Calculated properties

As on the Si site in Ti$_{2}$RhSi$_{2}$ (space group P4/mbm) (1-in-12 replacement) was studied in PBEsol, where its DOS within ~0.4 eV of E$_{F}$ equals 0.568 states/eV per atom.
Sb on the Te site (site 1 of 2) in tin ditelluride (SnTe$_{2}$) (space group P6$_{3}$mc) (1-in-16 replacement) was studied in r2SCAN, where its DOS within ~0.4 eV of E$_{F}$ equals 0.450 states/eV per atom.
Within PBEsol, Ga on the Zn site in Au$_{3}$Zn (space group P$\bar{6}$m2) (1-in-9 replacement) (remark: doubtful) is found to have a DOS within ~0.4 eV of E$_{F}$ of 0.378 states/eV per atom.
Within HSEsol, Zn on the Mg site in Ca$_{2}$MgNi$_{2}$ (space group C2/m) (1-in-7 replacement) is found to have a DOS within ~0.4 eV of E$_{F}$ of 0.342 states/eV per atom.
Within r2SCAN, Ni on the Pd site in PdCu$_{7}$ (space group Fm$\bar{3}$m) (1-in-4 replacement) is found to have a DOS within ~0.4 eV of E$_{F}$ of 0.282 states/eV per atom.
Within optPBE-vdW, neutral antisite Ti on the Zn sublattice in Ti$_{2}$Rh$_{9}$Zn (space group P4/mmm) (periodic cell with 48 atoms) is found to have a DOS within ~0.4 eV of E$_{F}$ of 0.898 states/eV per atom.
Ge on the Al site (site 2 of 8) in Zr$_{3}$NbAl$_{12}$ (space group P4mm) (1-in-24 replacement) was studied in rev-vdW-DF2, where its DOS within ~0.4 eV of E$_{F}$ equals 0.321 states/eV per atom.
Within AM05, a neutral Pd vacancy (site 6 of 6) in Pd3InAs (space group P1) (30-atom cell) is found to have a DOS within ~0.4 eV of E$_{F}$ of 0.414 states/eV per atom.
A neutral Te vacancy (site 2 of 4) in Hf$_{2}$ZrSe$_{2}$Te$_{4}$ (space group P3m1) (periodic cell with 36 atoms) was studied in r²SCAN+D3(BJ), where its DOS within ~0.4 eV of E$_{F}$ equals 0.271 states/eV per atom.
A neutral Ga-on-Ir antisite in Ti3Ir2CuGaAl2 (space group Amm2) (27-atom cell) was studied in LDA, where its DOS within ~0.4 eV of E$_{F}$ equals 0.579 states/eV per atom.
ScTi15Ni8 (space group R-3m) was studied in r2SCAN, where its DOS within ~0.4 eV of E$_{F}$ equals 1.143 states/eV per atom.
Within r²SCAN+D3(BJ), neutral antisite Ti on the Pd sublattice in Ti$_{2}$Pt$_{3}$Pd$_{3}$ (space group P6$_{3}$/mmc) (periodic cell with 48 atoms) is found to have a DOS within ~0.4 eV of E$_{F}$ of 0.438 states/eV per atom.
Ca$_{2}$Ru$_{3}$O$_{10}$ (space group C2/m) was studied in PBEsol, where its DOS within ~0.4 eV of E$_{F}$ equals 0.592 states/eV per atom.
A neutral Sr vacancy in SrCaGaSi (space group Amm2) (periodic cell with 28 atoms) was studied in r2SCAN, where its DOS within ~0.4 eV of E$_{F}$ equals 0.415 states/eV per atom.
Within r2SCAN, neutral antisite Bi on the Au sublattice in PdAuBi$_{6}$ (space group R$\bar{3}$) (periodic cell with 32 atoms) is found to have a DOS within ~0.4 eV of E$_{F}$ of 0.510 states/eV per atom.
Within HSE12s, La$_{4}$Ir$_{3}$Cu (space group Pmm2) is found to have a DOS within ~0.4 eV of E$_{F}$ of 0.487 states/eV per atom.
I substituting for Te in Y4As3Te (space group Pmmm) (1 in 4) was studied in r2SCAN, where its DOS within ~0.4 eV of E$_{F}$ equals 0.261 states/eV per atom.
Ag$_{2}$CuAl (space group P2/m) was studied in r²SCAN+SOC, where its DOS within ~0.4 eV of E$_{F}$ equals 0.271 states/eV per atom.
A neutral Ta vacancy in MgTaRh$_{2}$ (space group I4/mmm) (periodic cell with 32 atoms) was studied in BEEF-vdW, where its DOS within ~0.4 eV of E$_{F}$ equals 0.442 states/eV per atom.
Within r2SCAN, BaAgGaGe$_{2}$ (space group I$\bar{4}$m2) is found to have a DOS within ~0.4 eV of E$_{F}$ of 0.263 states/eV per atom.
P on the C site (site 1 of 3) in Y$_{4}$C$_{5}$ (space group Pbam) (1-in-20 replacement) was studied in r²SCAN+rVV10 (remark: doubtful: the cells may differ in a second way, such as a distortion that only some of them made, so their differences needn't come from the stated change), where its DOS within ~0.4 eV of E$_{F}$ equals 0.316 states/eV per atom.
A neutral Li interstitial defect in Hf$_{2}$Pt$_{3}$Se$_{5}$Te$_{5}$ (space group P1) (periodic cell with 30 atoms) was studied in r²SCAN+rVV10, where its DOS within ~0.4 eV of E$_{F}$ equals 0.333 states/eV per atom.
Bi on the Al site (site 1 of 7) in MoAl$_{4}$ (space group Cm) (dopant: Bi, 4.17%) was studied in PBEsol, where its DOS within ~0.4 eV of E$_{F}$ equals 0.222 states/eV per atom.
Within HSE06, Si on the Ti site in δ′-dititanium nitride (space group I4$_{1}$/amd) (1-in-20 replacement) is found to have a DOS within ~0.4 eV of E$_{F}$ of 0.312 states/eV per atom.